Calculated properties

[PBEsol] orthorhombic YCoIr4 [Cmmm], external pressure of 10 GPa: average DOS within approximately ±0.2 eV of the Fermi level = 1.271 states/eV per atom